DFT results

| crystal | space group | method | remark | hole mobility in the ab plane at 300 K [cm2/V·s] | hole drift mobility μ_p (∥ c, T = 300 K) [cm2/V·s] | average μ_h in the strain plane at 300 K [cm2/V·s] | hole mobility perpendicular to the strained plane at 300 K [cm2/V·s] |
|---|---|---|---|---|---|---|---|
| B₂NP | P4̄m2 | PBEsol on HSE06 bands with spin–orbit coupling | doubtful: the k-mesh, or the interpolation on it, may be too coarse | 267.6 | 209.8 | 238.7 | 267.6 |